Compound; Symmetry; Method; Result
SiB2O5; Ama2, No. 40; r²SCAN; E_f -2.7 eV/atom
ZnFeCrO4; Imma, No. 74; r²SCAN+U; net spin moment 0.3 Bohr magnetons per atom